{"compound": "ordered In0.5Al0.5P0.5Sb0.5", "space_group": "P2_1/m", "system": "In_Al[0] center, 32-atom supercell", "method": "DFT (PBEsol)", "mean outward displacement of first-shell atoms from the defect site [Å]": 0.107, "largest displacement of a host atom [Å]": 0.354}
{"compound": "Cs2InCl5", "space_group": "I4mm", "system": "V_Cs[0] center, 32-atom supercell", "method": "DFT (r2SCAN)", "mean outward displacement of first-shell atoms from the defect site [Å]": 0.108, "largest displacement of a host atom [Å]": 0.153}
{"compound": "Co3Ga2Ge", "space_group": "Cmmm", "system": "V_Ge[0] center, 24-atom supercell", "method": "DFT (PBEsol)", "mean outward displacement of first-shell atoms from the defect site [Å]": 0.102, "largest displacement of a host atom [Å]": 0.153}
{"compound": "La4SnPTe2", "space_group": "P2/m", "system": "V_La[0] center (next to 2 P, 1 Sn and 3 Te), 32-atom supercell", "method": "DFT (r2SCAN)", "mean outward displacement of first-shell atoms from the defect site [Å]": 0.098, "largest displacement of a host atom [Å]": 0.235}
{"compound": "TiTa2Fe3", "space_group": "P4/mmm", "system": "V_Fe[0] center (14-fold site), 24-atom supercell", "method": "DFT (r2SCAN)", "remark": "doubtful", "mean outward displacement of first-shell atoms from the defect site [Å]": -0.017, "largest displacement of a host atom [Å]": 0.052}
{"compound": "Y5Bi4Se", "space_group": "I4/m", "system": "V_Y[0] center (next to 4 Bi and 2 Se), 30-atom supercell", "method": "DFT (r2SCAN)", "mean outward displacement of first-shell atoms from the defect site [Å]": 0.011, "largest displacement of a host atom [Å]": 0.236}
{"compound": "MgB2C2", "space_group": "Pnnm", "system": "C_B[0] center, 60-atom supercell", "method": "DFT (r2SCAN)", "mean outward displacement of first-shell atoms from the defect site [Å]": -0.071, "largest displacement of a host atom [Å]": 0.146}
{"compound": "Mg3Pd4In2", "space_group": "P-3m1", "system": "V_In[0] center, 36-atom supercell", "method": "DFT (r2SCAN)", "mean outward displacement of first-shell atoms from the defect site [Å]": -0.047, "largest displacement of a host atom [Å]": 0.401}
{"compound": "Mg2Au4AgZn", "space_group": "P4/mmm", "system": "Au_Ag[0] center, 32-atom supercell", "method": "DFT (r2SCAN)", "mean outward displacement of first-shell atoms from the defect site [Å]": 0.000, "largest displacement of a host atom [Å]": 0.032}
{"compound": "CaNi2Ga", "space_group": "P6_3/mmc", "system": "Ni_Ga[0] center, 32-atom supercell", "method": "DFT (r2SCAN)", "mean outward displacement of first-shell atoms from the defect site [Å]": -0.029, "largest displacement of a host atom [Å]": 0.060}
{"compound": "Hg2Zn5Se2Te5", "space_group": "P1", "system": "V_Zn[0] center (site 5 of 5), 28-atom supercell", "method": "DFT (r2SCAN)", "mean outward displacement of first-shell atoms from the defect site [Å]": -0.047, "largest displacement of a host atom [Å]": 0.245}
{"compound": "La5Co2Ge", "space_group": "Fmmm", "system": "V_La[0] center (14-fold site), 32-atom supercell", "method": "DFT (r2SCAN)", "mean outward displacement of first-shell atoms from the defect site [Å]": -0.059, "largest displacement of a host atom [Å]": 0.906}
{"compound": "YCo2P2", "space_group": "P-3m1", "system": "V_Co[0] center, 30-atom supercell", "method": "DFT (r2SCAN)", "mean outward displacement of first-shell atoms from the defect site [Å]": 0.013, "largest displacement of a host atom [Å]": 0.103}
{"compound": "Zr6PdIn", "space_group": "Pm-3", "system": "V_Pd[0] center, 32-atom supercell", "method": "DFT (r2SCAN)", "mean outward displacement of first-shell atoms from the defect site [Å]": 0.073, "largest displacement of a host atom [Å]": 0.076}
{"compound": "BiAlF6", "space_group": "R-3", "system": "V_Al[0] center, 32-atom supercell", "method": "DFT (r2SCAN)", "mean outward displacement of first-shell atoms from the defect site [Å]": 0.282, "largest displacement of a host atom [Å]": 0.284}
{"compound": "ordered AlP0.2As0.2Sb0.6", "space_group": "R3m", "system": "V_Al[0] center (next to 4 Sb), 40-atom supercell", "method": "DFT (r2SCAN)", "mean outward displacement of first-shell atoms from the defect site [Å]": -0.257, "largest displacement of a host atom [Å]": 0.286}
{"compound": "Ga5AlP5As", "space_group": "P3m1", "system": "V_Ga[0] center (site 1 of 5), 48-atom supercell", "method": "DFT (r2SCAN)", "mean outward displacement of first-shell atoms from the defect site [Å]": -0.027, "largest displacement of a host atom [Å]": 0.048}
{"compound": "Mg2In3", "space_group": "R-3m", "system": "In_Mg[0] center, 35-atom supercell", "method": "DFT (r2SCAN)", "mean outward displacement of first-shell atoms from the defect site [Å]": 0.045, "largest displacement of a host atom [Å]": 0.105}
{"compound": "Ta3Ir5", "space_group": "Cmmm", "system": "V_Ir[0] center (site 3 of 3), 32-atom supercell", "method": "DFT (r2SCAN)", "mean outward displacement of first-shell atoms from the defect site [Å]": -0.026, "largest displacement of a host atom [Å]": 0.208}
{"compound": "YRhGe", "space_group": "Pnma", "system": "V_Ge[0] center, 24-atom supercell", "method": "DFT (r2SCAN)", "mean outward displacement of first-shell atoms from the defect site [Å]": 0.181, "largest displacement of a host atom [Å]": 0.252}
{"compound": "YPt9Ga2", "space_group": "P4/mmm", "system": "V_Ga[0] center, 24-atom supercell", "method": "DFT (r2SCAN)", "mean outward displacement of first-shell atoms from the defect site [Å]": -0.027, "largest displacement of a host atom [Å]": 0.101}
{"compound": "MgRh2In", "space_group": "P4/mmm", "system": "neutral In-on-Rh antisite, 32-atom cell", "method": "DFT (r2SCAN)", "mean outward displacement of first-shell atoms from the defect site [Å]": 0.131, "largest displacement of a host atom [Å]": 0.131}
{"compound": "MgInAl", "space_group": "P4/nmm", "system": "neutral In vacancy, 54-atom cell", "method": "DFT (r2SCAN)", "mean outward displacement of first-shell atoms from the defect site [Å]": -0.070, "largest displacement of a host atom [Å]": 0.193}
{"compound": "AuCu14Al", "space_group": "Amm2", "system": "V_Cu[0] center (site 2 of 7), 48-atom supercell", "method": "DFT (r2SCAN)", "mean outward displacement of first-shell atoms from the defect site [Å]": -0.026, "largest displacement of a host atom [Å]": 0.042}